Relaxed structures from a DFT study of Mg on Al's site at the Sb core of the 30° Shockley partial in AlSb (F-43m)

They can include metastable forms and reference structures, such as a clean host or a free molecule. Learned potentials proposed many of the starting structures, and made any amorphous part.

The defect in the dipole's cell (Al287MgSb288, charge -1), relaxed in r2SCAN:
576
Lattice="23.3494 -21.4254 1.0394 22.1577 21.4254 -0.9375 0 0 17.4789" pbc="T T T"
Sb 13.61 10.252 -0.408
Al 16.152 11.132 -0.268
Al 31.293 11.139 -0.321
Sb 18.722 6.673 -0.222
Sb 26.307 6.667 -0.179
Al 21.25 7.556 -0.181
Al 28.822 7.553 -0.235
Sb 21.226 10.232 -0.192
Sb 28.789 10.224 -0.236
Al 23.75 11.119 -0.183
Sb 16.182 13.815 -0.236
Al 18.722 14.699 -0.155
Al 26.271 14.685 -0.17
Al 26.38 3.995 -0.121
Sb 23.752 13.795 -0.14
Sb 18.791 17.375 -0.06
Sb 26.296 17.36 -0.082
Al 23.998 0.432 0.033
Al 21.33 18.282 -0.03
Al 16.54 0.423 0.06
Al 29.269 -3.114 0.249
Sb 14.123 -0.557 0.177
Al 14.165 -3.189 0.338
Sb 34.465 -3.905 0.413
Al 11.685 -6.862 0.515
Al 34.444 -6.609 0.519
Sb 11.718 -4.239 0.534
Sb 9.135 -7.634 0.653
Al 6.642 -3.152 0.788
Al 37.026 -3.063 0.911
Sb 6.653 -0.462 0.982
Al 4.22 0.488 1.072
Sb 44.898 -0.462 1.173
Al 42.4 0.446 1.237
Sb 4.604 3.144 1.325
Sb 37.194 -0.403 1.369
Al 7.179 4.008 1.387
Sb 7.236 6.691 1.492
Al 37.578 4.081 1.619
Sb 37.62 6.742 1.66
Al 9.787 7.559 1.691
Sb 12.429 3.047 1.782
Sb 35.071 3.26 1.812
Al 32.585 7.618 1.809
Sb 32.568 10.277 1.839
Al 12.342 11.175 1.752
Al 14.953 3.985 1.922
Sb 14.903 6.67 1.851
Sb 30.093 6.678 1.941
Al 17.438 7.559 1.948
Sb 17.425 10.24 1.929
Al 30.157 4.003 2.004
Sb 22.522 6.668 2.012
Al 25.043 7.553 2.006
Sb 25.01 10.226 1.998
Al 19.958 11.124 1.99
Al 27.529 11.111 1.958
Sb 19.975 13.803 2.033
Sb 27.52 13.781 1.997
Sb 10.417 -0.685 2.064
Sb 32.742 -0.449 2.118
Sb 20.067 3.11 2.051
Sb 27.651 3.108 2.066
Al 22.588 3.995 2.072
Al 22.503 14.695 2.055
Al 25.08 18.279 2.129
Sb 25.304 -0.459 2.213
Al 12.827 0.412 2.245
Al 20.248 0.442 2.243
Al 27.813 0.436 2.176
Sb 22.556 17.371 2.15
Sb 17.752 -0.453 2.29
Sb 20.4 -18.299 2.399
Al 22.92 -17.392 2.361
Sb 22.992 -14.716 2.442
Al 22.991 -6.688 2.445
Sb 22.93 -4.016 2.37
Al 17.88 -3.126 2.406
Al 25.45 -3.129 2.375
Al 17.973 -13.807 2.508
Al 25.521 -13.824 2.45
Sb 17.978 -11.138 2.535
Sb 25.547 -11.147 2.48
Al 28.08 -10.259 2.525
Al 20.494 -10.249 2.484
Sb 20.472 -7.577 2.464
Sb 28.073 -7.581 2.495
Sb 15.394 -4.068 2.524
Sb 30.564 -4.006 2.475
Al 33.091 -3.073 2.529
Al 15.431 -6.729 2.566
Al 30.604 -6.683 2.575
Al 10.403 -3.297 2.65
Al 35.056 0.721 2.619
Sb 33.161 -11.169 2.683
Al 12.936 -10.291 2.684
Sb 12.924 -7.633 2.722
Sb 35.715 -7.552 2.736
Al 7.873 -6.76 2.853
Sb 7.884 -4.099 2.921
Al 38.265 -6.699 2.978
Al 8.147 0.446 3.033
Sb 38.324 -4.02 3.071
Al 40.887 -3.143 3.173
Sb 3.058 -0.463 3.263
Al 0.573 0.458 3.316
Sb 41.15 -0.473 3.403
Al 38.654 0.401 3.506
Sb 8.494 3.08 3.561
Sb 38.801 3.102 3.754
Al 11.082 3.898 3.906
Sb 11.071 6.609 3.898
Al 36.367 7.609 3.867
Al 33.868 4.18 4.008
Sb 33.828 6.818 4.001
Al 13.606 7.546 4.012
Sb 13.609 10.246 3.961
Al 31.31 11.138 4.045
Sb 18.719 6.669 4.149
Al 28.831 7.567 4.131
Sb 28.797 10.238 4.132
Al 16.148 11.133 4.103
Sb 16.171 13.819 4.138
Sb 16.248 3.104 4.155
Sb 31.425 3.108 4.176
Al 18.783 3.992 4.22
Al 26.383 3.997 4.245
Sb 26.317 6.671 4.188
Al 21.249 7.555 4.19
Sb 21.228 10.232 4.177
Al 23.753 11.123 4.187
Sb 23.765 13.8 4.227
Al 18.712 14.697 4.221
Al 26.288 14.695 4.198
Al 31.521 0.413 4.327
Sb 23.872 3.108 4.266
Sb 18.77 17.374 4.323
Sb 26.34 17.374 4.282
Al 21.306 18.279 4.348
Sb 21.55 -0.457 4.412
Sb 29.022 -0.457 4.406
Al 16.409 0.437 4.433
Al 24.048 0.438 4.392
Sb 24.16 -18.289 4.543
Al 21.665 -3.128 4.549
Al 19.145 -17.401 4.6
Al 26.699 -17.385 4.555
Sb 26.778 -14.708 4.641
Al 21.732 -13.824 4.635
Sb 24.26 -7.581 4.639
Sb 19.158 -4.024 4.584
Sb 26.731 -4.022 4.583
Al 29.255 -3.118 4.625
Sb 13.88 -0.479 4.561
Sb 19.214 -14.723 4.676
Al 29.32 -13.824 4.704
Sb 21.751 -11.147 4.665
Sb 29.358 -11.139 4.724
Al 16.725 -10.267 4.738
Al 24.275 -10.256 4.66
Sb 16.708 -7.604 4.732
Al 19.214 -6.695 4.654
Al 26.787 -6.695 4.665
Al 14.105 -3.148 4.68
Sb 14.216 -11.163 4.836
Al 31.897 -10.245 4.842
Sb 31.914 -7.549 4.785
Sb 34.483 -3.902 4.778
Al 11.633 -6.703 4.893
Al 34.45 -6.608 4.885
Sb 11.598 -4.012 4.917
Sb 9.133 -7.621 5.022
Al 6.71 -3.159 5.151
Al 35.116 0.72 5.235
Al 37.066 -3.096 5.259
Sb 6.959 -0.475 5.271
Al 4.437 0.454 5.393
Sb 44.811 -0.464 5.577
Al 42.316 0.449 5.648
Sb 37.43 -0.471 5.718
Sb 4.637 3.129 5.682
Al 7.198 4.002 5.742
Sb 7.247 6.686 5.847
Al 37.605 4.082 5.96
Sb 37.629 6.742 6.032
Al 9.797 7.546 6.047
Sb 35.115 3.236 6.137
Al 12.342 11.175 6.12
Sb 12.395 3.044 6.192
Sb 14.895 6.659 6.228
Al 32.58 7.63 6.213
Sb 32.567 10.287 6.223
Al 14.943 3.971 6.311
Al 30.147 4.01 6.342
Sb 30.088 6.685 6.31
Al 17.435 7.552 6.32
Sb 17.424 10.234 6.296
Al 27.531 11.11 6.328
Sb 20.081 3.112 6.422
Sb 27.644 3.11 6.436
Al 22.601 3.996 6.442
Sb 22.527 6.67 6.379
Al 25.048 7.554 6.372
Sb 25.012 10.227 6.367
Al 19.959 11.121 6.359
Sb 19.981 13.799 6.398
Sb 27.518 13.78 6.371
Al 22.509 14.695 6.419
Sb 32.961 -0.388 6.471
Sb 22.569 17.372 6.508
Al 25.094 18.285 6.484
Sb 17.77 -0.46 6.58
Sb 25.281 -0.462 6.605
Al 20.266 0.443 6.566
Al 27.776 0.438 6.578
Al 22.905 -17.39 6.737
Sb 22.932 -4.02 6.748
Sb 20.381 -18.297 6.775
Sb 22.985 -14.713 6.815
Al 25.512 -13.814 6.823
Sb 25.546 -11.137 6.85
Sb 20.474 -7.58 6.842
Al 22.992 -6.692 6.82
Sb 15.387 -4.047 6.845
Sb 30.588 -3.98 6.839
Al 17.885 -3.131 6.756
Al 25.449 -3.131 6.75
Al 12.669 0.423 6.787
Al 17.981 -13.81 6.878
Sb 17.984 -11.144 6.914
Al 20.498 -10.251 6.858
Al 28.08 -10.249 6.897
Sb 28.081 -7.568 6.864
Al 15.433 -6.717 6.91
Al 30.615 -6.662 6.941
Al 33.121 -3.037 6.886
Sb 33.165 -11.179 7.045
Al 12.938 -10.293 7.021
Sb 12.93 -7.635 7.021
Sb 35.71 -7.552 7.107
Al 7.872 -6.765 7.232
Al 10.381 -3.28 7.214
Sb 7.868 -4.106 7.327
Al 38.257 -6.696 7.359
Sb 38.304 -4.014 7.469
Sb 3.122 -0.454 7.549
Al 40.864 -3.134 7.557
Al 0.625 0.458 7.628
Al 8.005 0.484 7.576
Sb 10.376 -0.661 7.817
Sb 41.053 -0.457 7.829
Al 38.549 0.476 7.968
Sb 8.465 3.116 7.953
Sb 38.784 3.149 8.14
Al 36.363 7.618 8.235
Al 11.066 3.924 8.31
Sb 11.063 6.629 8.273
Sb 13.61 10.251 8.33
Al 33.867 4.059 8.351
Sb 33.853 6.73 8.359
Al 13.604 7.554 8.386
Al 31.296 11.143 8.418
Sb 16.276 3.111 8.528
Sb 31.39 3.137 8.535
Sb 18.729 6.682 8.519
Al 28.825 7.557 8.504
Sb 21.23 10.237 8.547
Sb 28.792 10.228 8.504
Al 16.153 11.131 8.471
Sb 16.182 13.813 8.502
Al 31.608 0.475 8.615
Sb 23.871 3.106 8.641
Al 18.799 4.008 8.589
Al 26.384 3.998 8.618
Sb 26.31 6.671 8.56
Al 21.258 7.562 8.558
Al 23.755 11.123 8.557
Sb 23.758 13.799 8.598
Al 18.722 14.698 8.584
Al 26.277 14.69 8.569
Sb 29.1 -0.447 8.744
Sb 18.791 17.375 8.68
Sb 26.305 17.366 8.656
Al 21.33 18.282 8.71
Sb 14.127 -0.491 8.839
Sb 21.506 -0.455 8.783
Al 24.01 0.435 8.77
Al 16.582 0.452 8.771
Sb 24.173 -18.29 8.901
Al 26.711 -17.388 8.91
Al 21.651 -3.125 8.917
Al 19.145 -17.396 8.982
Sb 26.783 -14.71 8.999
Al 21.732 -13.822 9.01
Sb 21.756 -11.145 9.039
Al 24.279 -10.253 9.034
Sb 24.268 -7.578 9.011
Al 19.2 -6.691 9.023
Al 26.795 -6.689 9.036
Sb 19.14 -4.019 8.954
Sb 26.743 -4.013 8.953
Al 14.153 -3.171 9.043
Al 29.27 -3.113 8.989
Sb 19.214 -14.719 9.053
Al 29.326 -13.832 9.066
Sb 29.358 -11.145 9.089
Al 16.712 -10.262 9.103
Sb 16.689 -7.594 9.094
Sb 14.192 -11.138 9.209
Al 31.895 -10.243 9.2
Sb 31.909 -7.549 9.151
Sb 34.464 -3.903 9.152
Al 11.692 -6.861 9.255
Al 34.443 -6.607 9.256
Sb 11.718 -4.232 9.271
Sb 9.14 -7.628 9.393
Al 6.652 -3.147 9.529
Al 37.025 -3.062 9.65
Sb 6.709 -0.454 9.699
Al 4.258 0.485 9.799
Sb 44.898 -0.462 9.916
Al 42.4 0.446 9.978
Sb 37.192 -0.403 10.11
Sb 4.609 3.145 10.06
Al 7.18 4.014 10.135
Sb 7.237 6.697 10.226
Al 37.578 4.081 10.36
Sb 37.62 6.742 10.402
Al 9.784 7.579 10.412
Sb 12.439 3.073 10.544
Al 32.587 7.622 10.549
Al 12.344 11.181 10.488
Sb 35.071 3.261 10.552
Sb 14.91 6.683 10.594
Sb 32.569 10.282 10.578
Sb 10.462 -0.66 10.744
Al 14.967 4.001 10.678
Al 30.158 4.005 10.744
Sb 30.094 6.681 10.681
Al 17.445 7.568 10.691
Al 25.047 7.558 10.746
Sb 17.43 10.247 10.669
Sb 25.015 10.231 10.738
Al 19.963 11.129 10.73
Al 27.533 11.117 10.697
Sb 27.526 13.788 10.736
Sb 20.077 3.115 10.798
Sb 27.652 3.11 10.807
Al 22.596 3.999 10.814
Sb 22.527 6.673 10.752
Sb 19.979 13.807 10.772
Al 22.507 14.698 10.794
Sb 32.741 -0.449 10.858
Al 27.813 0.438 10.918
Sb 22.562 17.375 10.888
Al 25.087 18.282 10.868
Sb 17.764 -0.451 11.005
Sb 25.304 -0.457 10.956
Al 12.867 0.44 10.969
Al 20.257 0.445 10.965
Sb 20.401 -18.299 11.14
Al 22.92 -17.391 11.102
Sb 22.931 -4.014 11.112
Al 17.881 -3.124 11.137
Al 25.451 -3.127 11.116
Sb 22.993 -14.716 11.184
Al 25.521 -13.824 11.192
Sb 25.548 -11.146 11.221
Al 20.495 -10.248 11.225
Sb 20.473 -7.576 11.206
Sb 28.073 -7.58 11.236
Al 22.991 -6.687 11.186
Sb 15.388 -4.051 11.235
Sb 30.564 -4.006 11.216
Al 17.973 -13.807 11.25
Sb 17.979 -11.138 11.278
Al 28.08 -10.259 11.266
Al 15.429 -6.716 11.287
Al 30.605 -6.683 11.315
Al 33.091 -3.072 11.269
Sb 33.16 -11.155 11.409
Al 12.936 -10.279 11.425
Al 10.414 -3.27 11.389
Al 35.055 0.722 11.36
Sb 12.922 -7.617 11.469
Sb 35.716 -7.547 11.473
Al 7.88 -6.75 11.594
Al 38.266 -6.696 11.716
Sb 7.896 -4.087 11.661
Sb 38.325 -4.018 11.809
Al 8.186 0.464 11.764
Al 40.888 -3.142 11.912
Sb 3.083 -0.46 11.991
Al 0.591 0.457 12.049
Sb 41.15 -0.473 12.143
Al 38.653 0.401 12.246
Sb 8.51 3.1 12.298
Sb 38.802 3.102 12.494
Al 11.085 3.978 12.649
Sb 11.064 6.669 12.614
Al 36.366 7.614 12.606
Al 33.868 4.182 12.748
Sb 33.828 6.82 12.74
Sb 13.613 10.262 12.699
Al 13.61 7.567 12.753
Al 16.153 11.143 12.842
Al 31.312 11.146 12.784
Sb 16.252 3.11 12.904
Sb 31.425 3.109 12.916
Sb 18.724 6.677 12.891
Sb 26.318 6.673 12.928
Al 21.252 7.56 12.929
Al 28.832 7.57 12.87
Sb 21.231 10.237 12.916
Sb 28.8 10.242 12.872
Al 23.756 11.126 12.926
Sb 16.175 13.827 12.877
Al 26.29 14.698 12.938
Sb 23.872 3.109 13.009
Al 18.78 3.999 12.962
Al 26.383 3.998 12.985
Sb 23.768 13.804 12.966
Al 18.716 14.702 12.96
Sb 26.345 17.378 13.021
Sb 29.02 -0.458 13.148
Al 16.421 0.435 13.141
Al 24.037 0.438 13.132
Al 31.52 0.414 13.068
Sb 18.773 17.378 13.062
Al 21.31 18.282 13.086
Sb 13.935 -0.466 13.23
Sb 21.535 -0.453 13.152
Sb 24.166 -18.29 13.281
Al 19.145 -17.4 13.341
Al 26.704 -17.387 13.295
Sb 19.149 -4.017 13.324
Sb 26.73 -4.021 13.324
Al 21.657 -3.124 13.287
Sb 19.215 -14.721 13.417
Sb 26.783 -14.709 13.379
Al 21.732 -13.823 13.376
Al 29.325 -13.824 13.446
Sb 21.751 -11.146 13.407
Al 24.275 -10.255 13.402
Sb 24.259 -7.579 13.38
Al 19.208 -6.688 13.392
Al 26.787 -6.695 13.407
Al 14.114 -3.11 13.392
Al 29.255 -3.119 13.366
Sb 29.36 -11.139 13.463
Al 16.722 -10.254 13.474
Sb 16.699 -7.588 13.463
Sb 31.916 -7.549 13.524
Sb 34.484 -3.902 13.517
Sb 14.215 -11.157 13.575
Al 31.9 -10.244 13.579
Al 11.629 -6.662 13.636
Al 34.451 -6.607 13.624
Sb 11.597 -3.963 13.674
Sb 9.138 -7.611 13.763
Al 6.717 -3.154 13.893
Al 37.067 -3.096 13.999
Sb 6.985 -0.472 14.004
Al 35.116 0.721 13.975
Al 4.457 0.452 14.127
Sb 44.819 -0.462 14.308
Al 42.323 0.45 14.383
Sb 4.641 3.127 14.42
Sb 37.429 -0.47 14.458
Al 7.203 3.997 14.488
Sb 7.252 6.684 14.587
Al 37.605 4.084 14.698
Sb 37.629 6.744 14.769
Al 9.799 7.556 14.79
Sb 12.364 3.134 14.864
Sb 35.115 3.237 14.876
Al 12.343 11.179 14.861
Al 14.901 3.997 15.034
Sb 14.907 6.682 14.965
Sb 30.087 6.685 15.05
Al 32.579 7.632 14.952
Sb 17.43 10.247 15.036
Sb 32.566 10.289 14.962
Al 30.146 4.01 15.081
Sb 22.524 6.668 15.12
Al 17.439 7.568 15.059
Al 25.044 7.551 15.112
Sb 25.008 10.223 15.107
Al 19.963 11.128 15.098
Al 27.526 11.105 15.068
Sb 19.983 13.805 15.137
Sb 27.511 13.773 15.112
Sb 32.96 -0.389 15.211
Sb 20.074 3.11 15.164
Sb 27.642 3.109 15.177
Al 22.593 3.994 15.183
Al 22.511 14.698 15.158
Sb 22.57 17.375 15.247
Al 25.095 18.287 15.223
Sb 17.745 -0.453 15.328
Sb 25.272 -0.462 15.345
Al 20.243 0.439 15.311
Al 27.77 0.437 15.318
Sb 20.384 -18.297 15.513
Al 22.908 -17.39 15.475
Sb 22.924 -4.016 15.487
Al 17.869 -3.122 15.495
Al 25.443 -3.13 15.49
Mg 12.649 0.45 15.523
Sb 22.988 -14.714 15.554
Al 17.979 -13.803 15.616
Al 25.516 -13.815 15.562
Sb 25.549 -11.138 15.589
Al 28.083 -10.25 15.637
Al 20.495 -10.246 15.597
Sb 20.468 -7.575 15.581
Sb 28.083 -7.57 15.605
Al 15.427 -6.699 15.646
Al 22.987 -6.689 15.559
Sb 15.371 -4.032 15.579
Sb 30.59 -3.984 15.579
Al 33.122 -3.038 15.626
Sb 17.98 -11.135 15.651
Al 30.617 -6.667 15.683
Sb 33.165 -11.171 15.787
Al 12.935 -10.283 15.757
Sb 12.925 -7.624 15.757
Sb 35.711 -7.548 15.847
Al 7.863 -6.773 15.971
Al 10.353 -3.246 15.99
Al 38.259 -6.693 16.099
Sb 7.857 -4.12 16.069
Sb 38.306 -4.012 16.208
Al 40.866 -3.132 16.296
Sb 3.125 -0.453 16.281
Al 0.628 0.457 16.362
Al 7.977 0.453 16.355
Sb 41.056 -0.456 16.565
Sb 10.319 -0.663 16.663
Al 38.552 0.476 16.706
Sb 8.458 3.097 16.694
Sb 38.785 3.15 16.878
Al 11.061 3.934 17.003
Sb 11.055 6.638 17.022
Al 36.362 7.619 16.972
Al 33.866 4.059 17.09
Sb 33.853 6.73 17.098
Al 13.599 7.555 17.121
Sb 16.247 3.091 17.249
Sb 31.39 3.137 17.274
Al 18.769 3.995 17.323
Al 31.606 0.474 17.354
Sb 23.867 3.104 17.38
Sb 21.489 -0.454 17.53
Sb 29.099 -0.448 17.481
Sb 24.175 -18.29 17.64
Al 26.713 -17.39 17.648
Al 19.145 -17.394 17.719
Sb 26.787 -14.712 17.738
Al 21.732 -13.821 17.748
Sb 24.266 -7.577 17.748
Sb 19.13 -4.014 17.692
Sb 26.742 -4.014 17.69
Al 21.642 -3.124 17.658
Sb 19.214 -14.717 17.789
Al 29.331 -13.836 17.806
Sb 21.755 -11.145 17.776
Sb 29.361 -11.148 17.83
Al 16.709 -10.254 17.842
Al 24.279 -10.253 17.772
Sb 16.681 -7.584 17.833
Al 19.194 -6.686 17.764
Al 26.794 -6.689 17.774
Sb 14.191 -11.138 17.942
Al 31.899 -10.25 17.948
Sb 31.911 -7.554 17.895
